Simulation summary

WGeSi in Cmcm, +2% biaxial strain in the (010) plane; r²SCAN; atomic volume 14.7 Å3/atom
LaRhAs in I41md, -1.5% uniaxial strain along [110]; r²SCAN; mean ε_trans 0.499 %
ordered Sn0.5Ge0.5O in P4/nmm, +3% (001) biaxial strain; HSE06@PBE; computed Eg 1.66 eV
cadmium zinc telluride (Cd2ZnTe3) in P3m1, ε_biax = -3.6% in the (0001) plane, all other strains zero; bond-order (force field); elastic strain energy 24.86 meV per atom; mean in-plane stress (negative in compression) -3.699 GPa
magnesium cadmium mercury telluride (Mg2CdHgTe4) in Cm, -1.5% (001) biaxial strain; HSE06@PBE; computed Eg (direct) 1.789 eV
zincblende CdS in F-43m, at 2 GPa; HSE06; computed Eg 2.27 eV; vs experiment: CdS (sphalerite, F-43m) at ambient pressure: band gap 2.42 eV (298 K)
platinum nickel silicide (PtNiSi2) in Pmn21, +0.75% [010] uniaxial strain; PET-OMAD-S (machine-learned potential); atomic volume 13.5 Å3/atom
stishovite (SiO2) in P42/mnm, +1.5% [100] uniaxial strain; PBEsol; elastic strain energy 1.587 meV per atom; σ (uniaxial, tension positive) 4.692 GPa
cubic antiperovskite Fe3ZnC; LDA; near-Fermi-level density of states (DOS, window half-width ≈ 0.2 eV) 0.668 states/eV per atom; DOS spin polarization near EF -75.69 %; max. atomic spin moment ms 1.459 μ_B
Pb2SO5 in C2/m; PBE0@PBE; computed Eg 5.04 eV
Nb2TaCN2 in I4mm; LDA; near-Fermi-level density of states (DOS, window half-width ≈ 0.2 eV) 0.435 states/eV per atom
Ni3Cu3Al2 in R-3m; r²SCAN; near-Fermi-level density of states (DOS, window half-width ≈ 0.2 eV) 0.463 states/eV per atom
CuAu-ordered Ga0.5Al0.5N; PBE; Voigt–Reuss–Hill shear modulus 110.2 GPa; polycrystalline Young's modulus (Hill) 275.2 GPa; energy difference ΔE with respect to the Pmn21 phase 9.68 meV per atom; νH 0.249; empirical Vickers hardness estimate 16.64 GPa
Ti3Ta3C4Si2 in P3m1, +1.6% (0001) biaxial strain; PBE; near-Fermi-level density of states (DOS, window half-width ≈ 0.4 eV) 0.379 states/eV per atom; elastic strain energy 6.729 meV per atom; mean in-plane stress (negative in compression) 5.343 GPa
silver chloride (Ag2Cl) in P-3m1; PET-OMAD-S (machine-learned potential); atomic volume 18.4 Å3/atom
wurtzite-derived MgGeN2; BLYP+D3; atomic volume 12.4 Å3/atom